Calculated properties

freieslebenite (AgPbSbS3) / DFT-r2SCAN / rigidity modulus: 13 GPa / E: 33 GPa
Al5C3N (space group P6_3/mmc) / DFT-r2SCAN / rigidity modulus: 124 GPa / E: 303 GPa
ScAg2Ga (space group Fm-3m) / DFT-r2SCAN / rigidity modulus: 20 GPa / E: 57 GPa
Ag2Se (space group Pnma) / DFT-r2SCAN / rigidity modulus: 15 GPa / E: 42 GPa